{"compound": "wurtzite Al₀.₇₅Sc₀.₂₅N doped with Zn on 6.25% of cation sites and charge-compensated by vacancies on 2.08% of the N sites", "system": "fully relaxed, one Al₃₃Sc₁₂Zn₃N₄₇ SQS, lowest unconstrained polarization switching pathway found for 48 f.u.", "method": "DFT-PBEsol", "remark": "not checked against measurements", "switching barrier [meV per formula unit]": 67.0}
{"compound": "gas-phase dissociative ionization e⁻ + Si(NEt2)(OMe)2 → Si(NEt2)(OMe)⁺ + OCH3 + 2 e⁻", "method": "B2GP-PLYP-D3(BJ)//ωB97X-D3(BJ)", "remark": "not checked against measurements", "thermochemical threshold energy at 0 K [eV]": 10.52}
{"compound": "amorphous SiO₂ surface bearing 4.1 Si-CH₃ groups per square nanometer", "system": "etch step (*O)2Si(CH3)2 + HCl(g) → (*O)2SiCl(CH3) + CH4(g) (HCl replacing CH3), at the Si atom initially bonded to two O (1.64, 1.65 Å) and two C (1.84, 1.85 Å), 1.84 Å bond cleaved, 1.45 nm² surface cell", "method": "transition-state theory on RPBE//r2SCAN+rVV10", "remark": "r2SCAN+rVV10 missed its lab check on barriers; may include the release of crowding strain; one patch of a glass that a learned potential made; one site of one small amorphous model", "log10 of the rate of crossing the barrier in s⁻¹ (from the gas at 1 Torr, per free site, 25 °C)": -33.0, "log10 of the rate of crossing the barrier in s⁻¹ (from the gas at 1 Torr, per free site, 250 °C)": -17.8, "log10 of the rate of crossing the barrier in s⁻¹ (from the gas at 1 Torr, per free site, 600 °C)": -9.7}
{"compound": "polar orthorhombic (Pca21) Hf0.5Zr0.5O2", "system": "clamped to the polar phase's (001) plane at -3% biaxial strain, in its own lowest orientation, one quasi-random Hf16Zr16O64 cell", "method": "r2SCAN+rVV10", "volume per cation site [Å³]": 33.02, "mean in-plane stress (positive if tensile) [GPa]": -4.9}
{"compound": "gaseous AsHMe2", "system": "name: dimethylarsine", "method": "ωB97M-V without VV10//ωB97X-D3(BJ)", "dipole moment [D]": 0.92}
{"compound": "wurtzite AlN", "space_group": "P63mc", "system": "vacancy of N next to interstitial H, charge +1, spin 1/2, about C1 symmetry, nucleus: N with 4 Al at 1.86 to 1.89 Å, 1.86 Å from the atom with the most spin, mean of 2 alike", "method": "PBEsol on HSE06 geometries", "remark": "this charge is never the stable one; the sign means little, as η is near 1", "quadrupole coupling eQVzz/h of ¹⁴N [MHz]": 0.20}
{"compound": "hydrogenated amorphous silicon nitride (SiN:H) with 20% H (modelled as Si44N62H26)", "system": "reaction Si-N + CH3OH → Si-OCH3 + H-N of one molecule with one Si-N bond, at one 1.74 Å bond picked as typical, with the attacked Si bonded to 1 H and 3 N, and the leaving N to 3 Si at angles of 111° and 126° to the bond", "method": "r2SCAN+rVV10", "remark": "barely checked against measurements; the glass is a bond-switching model; probably about 0.2 eV too low, to judge by coupled cluster on molecules; the attacked bond doesn't fully break", "transition-state energy (relative to the free gas and the empty glass) [eV]": 2.48, "activation barrier (from the molecule's lowest state beside the bond) [eV]": 1.14}
{"compound": "non-crystalline InGaZnO₄ with 6.9 surface OH per nm²", "system": "reaction O-H* + O-Zr(NMe2)3* → (O)2Zr(NMe2)2* + HNMe2 (later ligand exchange; following O-H* + Zr(NMe2)4 → O-Zr(NMe2)3* + HNMe2; the grafted Zr is bonded to one O and one OH of the surface), 1.16 nm² surface cell", "method": "r2SCAN+rVV10", "remark": "not checked against measurements; may be largely strain; one patch of a glass that a learned potential made; other bonds change too", "reaction energy (to the separated products) [eV]": 0.13, "reaction energy (to the adsorbed products, before desorption) [eV]": -0.72, "desorption energy of the gaseous product [eV]": 0.85}